{"compound": "free-standing Hf0.5Zr0.5O2 slab (parent phase: polar orthorhombic Pca21, orientation: (101), cation layers: 12)", "system": "polar axis c, Hf and Zr in alternate planes, with 1 × (OH⁻ added on the positive face and H⁺ added on the negative face) per 37 Å² cell", "method": "r2SCAN+rVV10", "remark": "not checked against measurements", "mean bond length of O bound to 2 cations (at the polarization's negative face) [Å]": 1.98, "mean Bader charge of O bound to 2 cations (at the polarization's negative face) [e]": -1.25, "mean bond length of O bound to 3 cations (at the polarization's negative face) [Å]": 2.15, "mean Bader charge of O bound to 3 cations (at the polarization's negative face) [e]": -1.32, "mean bond length of OH bound to 2 cations (at the polarization's negative face) [Å]": 2.23, "mean Bader charge of OH bound to 2 cations (at the polarization's negative face) [e]": -0.71}
{"compound": "a free-standing (010) film of 6 cation layers cut from antipolar orthorhombic (Pbca) HfO2", "system": "indexed on a 10.0 × 5.2 × 5.0 Å cell, at +3% biaxial strain, bare", "method": "r2SCAN+rVV10", "remark": "not checked against measurements", "mean bond length of O bound to 2 cations (at the surface) [Å]": 1.95, "mean Bader charge of O bound to 2 cations (at the surface) [e]": -1.22, "mean bond length of O bound to 3 cations (at the surface) [Å]": 2.10, "mean Bader charge of O bound to 3 cations (at the surface) [e]": -1.33, "mean bond length of O bound to 4 cations (at the surface) [Å]": 2.20, "mean Bader charge of O bound to 4 cations (at the surface) [e]": -1.37}
{"compound": "a free-standing (011) film of 7 cation layers cut from non-polar orthorhombic (Pbcn) ZrO2", "system": "indexed on a 5.0 × 5.6 × 5.2 Å cell, bare", "method": "r2SCAN+rVV10", "remark": "not checked against measurements; the Pbcn crystal isn't quite a minimum; the film left that phase as it relaxed, and what it became depends on the search", "mean bond length of O bound to 2 cations (at the surface) [Å]": 2.01, "mean Bader charge of O bound to 2 cations (at the surface) [e]": -1.27, "mean bond length of O bound to 3 cations (at the surface) [Å]": 2.09, "mean Bader charge of O bound to 3 cations (at the surface) [e]": -1.31}